Simulation summary

amorphous indium gallium zinc oxide with an atomic ratio of In:Ga:Zn = 1:3:6, Ga atom (bonded to 4 O; 3.42 Å from the defect) at an O vacancy holding one H (charge -1; as H on metal; the missing O was bonded to 2 Ga and 2 Zn; nearest metals Zn at 1.8 Å, Zn at 2.2 Å, Ga at 2.7 Å, Ga at 3.1 Å and Ga at 3.4 Å) by HSE06 on r²SCAN geometries (remark: such values missed their lab check; a learned potential made the glass; it may ionize in a larger cell; metals trap two of the electrons, and in HSE06 such forms are almost never as stable as charge +1) → ⁷¹Ga quadrupole coupling C_Q (eQV_zz/h) -14.8 MHz
reaction H2* → 2 H* on Si-terminated PtSi(011) (axes b < a < c) precovered with 5.1 H per nm², 1.58 nm² surface supercell by harmonic transition-state theory on rev-vdW-DF2 (remark: this method missed its lab check on clean surfaces' barriers) → log10 k_f(200 °C) in s⁻¹ 3.0, log10 k_f(300 °C) in s⁻¹ 4.2, log10 k_f(400 °C) in s⁻¹ 5.0, log10 of the site-normalized backward rate constant in s⁻¹ at unit coverages, 300 °C 8.6, log10(reaction probability per collision from the gas) at 300 °C, site blocking by the layer ignored -7.6
initially bare GaAs(110), after adsorbing 4.4 O per nm², reaction 1/2 O2(g) → O(surface), 1.35 nm² cell by RPBE//r²SCAN+rVV10 (remark: r2SCAN+rVV10 missed its lab check on metals; a rebuilt layer, which a real surface needn't reach) → mean energy of reaction for building up this coverage from zero -2.15 eV, coverage-averaged reaction energy, 2.2 nm⁻² → this coverage -2.11 eV
amorphous SiO2 with 1.4 free OH per nm², ligand transfer O* + BBr3 → O-BBr2* + Br*, which hands Br to a top Si atom (originally bonded to 4 O), 1.45 nm² cell by HSE06-D3(BJ)//r²SCAN+rVV10 (remark: not checked against measurements; one patch of a glass that a learned potential made; the site is in a strained three-membered ring; the surface is metastable, as it has a lower form) → forward activation barrier starting from the adsorbed reactant 0.29 eV, saddle-point energy relative to the separated reactants -0.29 eV, reverse reaction barrier 1.80 eV, max_(i<j) (E_j − E_i) along the reaction path 0.29 eV
RuAl [Pm-3m], Cu_Ru-C_i pair, CsCl-type structure, 108-site supercell, separation 3.73 Å, 1 shared host neighbour, C with 2 Al and 4 Ru neighbours by r2SCAN meta-GGA (remark: not checked against measurements) → binding energy E_b (positive values indicate an attractive interaction) -0.154 eV
diffusion of Cl toward the bulk at the Al/Ni-terminated NiAl(110) surface, θ = 1.4 Cl atoms nm⁻², penetration from the preferred surface site to the preferred site 2.15–4.3 Å deep by RPBE on rescaled rev-vdW-DF2 geometries (remark: not checked against measurements; the saddle leads to a state with a displaced host atom) → overall ΔE‡ (no ZPE correction) 6.71 eV
InSb (F-43m) with S replacing 3.12% of the Sb atoms (4.5×10²⁰ cm⁻³), periodic doping, neutral charge state, lattice vectors held at pristine r2SCAN+rVV10 values, SOC off by r2SCAN meta-GGA (remark: not checked against measurements) → zone-folding-corrected Fermi velocity ratio v_F(doped)/v_F(undoped band) 0.99, Bloch spectral weight of the unfolded band at the Fermi level E_F 90 %, relative S weight in the band's Fermi-surface states 3.6 %, fraction of the band on the replaced host atom prior to doping, at the Fermi surface 1.4 %
SiO2 on Si0.75Ge0.25(110) strained to Si, Si atom (bonded to 4 O at 1.58 to 1.76 Å; 2.4 Å from the defect's centre; 6.0 Å into the amorphous SiO2 from the other interface) at interstitial H (charge +1; 4.9 Å into the amorphous SiO2 from the interface) in a stack by HSE06 hybrid DFT (remark: one small model of the interface) → IAO atomic charge of silicon in the electronic ground state 1.86 e
hexagonal GaN, B–In defect pair (BGa–InGa), defect charge 0, C1 point symmetry by PBEsol at r²SCAN's lattice (remark: the defect has a further local mode, which wasn't calculated) → average B–N bond length over 3 bonds to the defect B 1.644 Å
amorphous indium gallium zinc oxide with an atomic ratio of In:Ga:Zn = 10:1:1, mean spectrum of 56 random O atoms, non-defective, convolved with a 1 eV broadening function, energies calibrated using the peak observed for ZnO by r²SCAN with half a core hole (remark: such values missed their lab check; a learned potential made the glass) → photon energy at which the O K-edge absorption cross section first reaches 0.25 Mb 531.30 eV, center of gravity of the O K-edge absorption from 528 to 548 eV 538.45 eV, photon energy of the 1st of 2 absorption maxima at the oxygen K edge 533.5 eV, absorption peak position E_peak at the O K edge (peak 2 of 2) 538.2 eV
Si3Ge (space group P-4m2) in which V replaces 2.08% of the Si atoms (7.5×10²⁰ cm⁻³), ordered (non-random) alloy, ordered array of neutral dopants, site adjacent to 2 Si and 2 Ge atoms, undoped-host r2SCAN cell, site point group C2v, SOC off by TASK on r²SCAN geometries (remark: not checked against measurements; another form is close in energy, and other methods may prefer it) → calculated mean position of the majority-spin V d level in the band gap with respect to the valence band top 0.15 eV, calculated bottom of the majority-spin V d level in the gap, above the valence band edge 0.05 eV, calculated top of the majority-spin-channel V d defect band in the gap, referenced to the VBM 0.22 eV, occupation of the in-gap V d level in the majority-spin channel 7.0 %, V-projected weight of the spin-majority V d gap state 85 %
the reaction Ru(cymene)(tmm)* → Ru(cyclo[C(C(CH3)2)CHCHC(CH3)CHCH])(tmm)* + H* on Ru(0001) precovered with 7.5 NH per nm², 1.59 nm² cell, cymene: p-cymene, tmm: trimethylenemethane by optB88-vdW//rev-vdW-DF2 (remark: the same calculation in rev-vdW-DF2 missed its lab check on clean surfaces' barriers; the layer has a lower arrangement that the search missed) → activation energy from the adsorbed reactant 1.23 eV